## rhombohedral ordered Sn0.2Ge0.6Si0.2 (space group R3m, No. 160), substitutional Sb impurity at the Sn site (site 1 of 2), 1 in every 6 substituted
PBEsol results
remark: doubtful: it relaxed to a cell whose proportions differ from the given one's by over 8%
mean density of states in a window of roughly ±0.4 eV centred on EF: 0.201 states/eV per atom

## monoclinic Rh3CoRu4 (space group P2/m, No. 10)
r2SCAN results
mean density of states in a window of roughly ±0.4 eV centred on EF: 1.120 states/eV per atom
electron spin polarization in an energy window around EF: -0.89 %
highest spin moment of any atom: 1.807 Bohr magnetons
mixing energy relative to Rh3Co5 and Rh3Ru5 in the P2/m structure: 53.63 meV atom⁻¹

## monoclinic W5MoIr5Cu (space group Pm, No. 6)
optB86b-vdW results
mean density of states in a window of roughly ±0.4 eV centred on EF: 0.604 states/eV per atom

## monoclinic ordered Ta0.5Nb0.5Ge2 (space group C2/m, No. 12), neutral Ge vacancy (next to 5 Ge, 3 Nb and 2 Ta), 48-site supercell
HSE06 results
mean density of states in a window of roughly ±0.4 eV centred on EF: 0.306 states/eV per atom

## La2PdCu3 (space group Fmmm), neutral La vacancy (next to 8 Cu and 4 Pd), 36-atom cell
HSE06 results
mean density of states in a window of roughly ±0.4 eV centred on EF: 0.481 states/eV per atom

## Ru6RhAl7 (space group P4/mmm), Mn substituting for Ru (site 3 of 3), 8.33% Mn
r2SCAN results
mean density of states in a window of roughly ±0.4 eV centred on EF: 0.580 states/eV per atom
electron spin polarization in an energy window around EF: -4.29 %
total spin moment ms of the cell: 3.532 Bohr magnetons
highest spin moment of any atom: 3.421 Bohr magnetons

## Zr4CO (space group P2/m)
r2SCAN results
mean density of states in a window of roughly ±0.4 eV centred on EF: 0.721 states/eV per atom
polycrystalline shear modulus in the Voigt-Reuss-Hill approximation: 54.42 GPa
Young's modulus E in the Hill approximation: 145.2 GPa
Poisson's ratio (Voigt–Reuss–Hill average): 0.334
polycrystalline P-wave velocity: 5.791 km s⁻¹
vt (polycrystal): 2.889 km s⁻¹

## tetragonal Mg3TaPd4 (space group P4/mmm, No. 123)
mTASK results
mean density of states in a window of roughly ±0.4 eV centred on EF: 0.373 states/eV per atom

## rhombohedral Ti3VTe8 (space group R-3m, No. 166)
r2SCAN results
mean density of states in a window of roughly ±0.4 eV centred on EF: 0.481 states/eV per atom
electron spin polarization in an energy window around EF: 36.51 %
highest spin moment of any atom: 1.797 Bohr magnetons

## hexagonal titanium diboride, substitutional Sr impurity at the Ti site, 1 in every 8 substituted
PBEsol results
mean density of states in a window of roughly ±0.4 eV centred on EF: 0.188 states/eV per atom

## trigonal Fe2Si3 (space group P-3m1, No. 164), substitutional Al impurity at the Fe site, 1 in every 18 substituted
r2SCAN results
mean density of states in a window of roughly ±0.4 eV centred on EF: 0.502 states/eV per atom

## L12 Pt3Al, substitutional Sn impurity at the Pt site, 1 in every 24 substituted
r2SCAN+rVV10 results
mean density of states in a window of roughly ±0.4 eV centred on EF: 0.411 states/eV per atom